Calculated properties

Crystal	Space group	Functional	Result
Ba2SbH	P4/nmm	r2SCAN+rVV10	magnetic moment per atom 0.00 μB/atom
Mg5S4F2	P-4m2	PBE	formation enthalpy -1.97 eV atom⁻¹